Task: estimate the r2SCAN result for CaIrGe2 [Cmcm].
Answer: B0 76 GPa

Q: What does r2SCAN give for SnMoO4(TeO3) [P1]?
A: The calculated Eg^dir is 3.76 eV.

Task: estimate the r2SCAN result for FeOsO4 [P2/c].
Answer: B0 209 GPa

Q: What does r2SCAN+rVV10 give for Sb3Te5 [P2/c]?
A: The atomic volume is 33 Å³/atom.